Simulation summary

Task: estimate the SCAN result for orthorhombic Ti₃VSi₈ (space group Amm2).
Answer: density of states within about 0.4 eV of the Fermi level 0.333 states/eV per atom

Task: estimate the BLYP result for Co2Ni3Si10 (space group I4/mmm) (at 6 GPa).
Answer: density of states within about 0.4 eV of the Fermi level 0.209 states/eV per atom

Q: What does vdW-DF-cx give for monoclinic WMoN₂ (space group C2/m) (ε_[010] = +1.6%, uniaxial)?
A: The density of states within about 0.4 eV of the Fermi level is 0.445 states/eV per atom.

Task: estimate the LDA result for trigonal Hf₃Zr₂S₅Te₅ (space group P3m1) (+1.5% (0001) biaxial strain, out-of-plane dimension fixed) (remark: doubtful).
Answer: density of states within about 0.4 eV of the Fermi level 0.205 states/eV per atom

Task: estimate the LDA result for monoclinic Al₂B₄N₅P (space group Cm) (at p = 1.5 GPa).
Answer: density of states within about 0.4 eV of the Fermi level 0.089 states/eV per atom

Task: estimate the PBEsol result for CoCu5Sn6 (space group P-3m1).
Answer: density of states within about 0.4 eV of the Fermi level 0.459 states/eV per atom

Q: What does PBE give for tetragonal Be₁₂Fe (space group I4/mmm) (at the lattice parameters of Be₁₂Ti)?
A: The density of states within about 0.4 eV of the Fermi level is 0.228 states/eV per atom and the spin polarisation near the Fermi level is -10.55 %.

Q: What does r2SCAN give for hexagonal TiMoN₂ (space group P-6) (+1.6% (0001) biaxial strain, out-of-plane dimension fixed)?
A: The density of states within about 0.4 eV of the Fermi level is 0.293 states/eV per atom, the energy relative to the unstrained cell is 11.05 meV/atom and the mean in-plane stress, positive in tension is 10.61 GPa.